Task: estimate the DFT (PBE) result for HfO₂ (space group #29).
Answer: unit cell dimension a 5.267 angstrom, lattice parameter b 5.048 angstrom, c-axis length 5.079 angstrom, ρ 10.35 g/cm³, average nearest-neighbor distance 2.068 angstrom and minimum distance from Hf to any other atom 2.040 angstrom
Measurements on HfO2 (phase not stated) find a density of 10.1 g/cm³.

Q: What does PBE+D3(BJ) give for ordered Ba₀.₅Sr₀.₅O₁₀ (space group #89) (+1% axial strain in the [110] direction)?
A: The unit cell dimension a is 5.746 angstrom, the c-axis length is 9.077 angstrom, the ρ is 3.020 g/cm³, the average nearest-neighbor distance is 1.400 angstrom, the minimum first-shell distance around O is 1.231 angstrom and the longest O–X distance (X = first-shell neighbor) is 1.277 angstrom.